Relaxed structures from a DFT study of the aqueous cleavage of the Ge-H bond of Ge(GeH3)(SiH3)2-H (a cluster model of SiGe) by OH⁻; 3 further explicit waters

They can include metastable forms and fragments. Learned potentials proposed many of the starting structures.

The reactants' complex (2 Ge, 17 H, 4 O and 2 Si atoms, charge -1, singlet), relaxed in B3LYP-D4 in a continuum of water:
25
pbc="F F F"
Si -1.235 1.991 -0.116
Ge -1.138 -0.322 -0.708
Si -2.974 -0.829 -2.155
Ge -1.273 -1.755 1.262
H 0.172 -0.63 -1.465
O 1.55 0.845 2.81
O 2.626 -1.817 0.256
O 2.847 0.775 0.538
O 2.101 1.77 -1.756
H -1.221 2.842 -1.335
H -0.112 2.395 0.764
H -2.512 2.24 0.606
H -2.933 0.006 -3.386
H -4.259 -0.563 -1.455
H -2.951 -2.26 -2.56
H 0.013 -1.676 2.114
H -2.464 -1.332 2.147
H -1.476 -3.227 0.846
H 1.873 -2.053 0.817
H 0.929 0.105 2.747
H 2.721 -0.81 0.368
H 2.058 0.827 1.929
H 3.779 0.98 0.697
H 2.397 1.385 -0.861
H 1.482 1.113 -2.108

The products' complex (2 Ge, 17 H, 4 O and 2 Si atoms, charge -1, singlet), relaxed in B3LYP-D4 in a continuum of water:
25
pbc="F F F"
Si -2.053 -0.989 -1.839
Ge -0.086 -0.168 -0.716
Si 1.749 -1.673 -1.122
Ge 0.455 2.056 -1.61
H 2.515 1.142 1.29
O 1.085 -1.595 2.519
O -0.403 -0.049 1.038
O -0.34 2.387 1.98
O -2.811 -0.739 1.766
H -2.421 -2.353 -1.37
H -1.816 -1.06 -3.308
H -3.217 -0.092 -1.606
H 3.003 -1.199 -0.479
H 1.997 -1.784 -2.586
H 1.45 -3.037 -0.606
H -0.764 3.003 -1.534
H 1.609 2.717 -0.824
H 0.885 1.971 -3.093
H 0.502 -1.005 1.934
H 3.145 1.22 1.709
H 0.432 2.807 1.574
H -0.345 1.446 1.601
H 0.716 -2.483 2.418
H -3.402 -0.066 1.398
H -1.882 -0.458 1.468
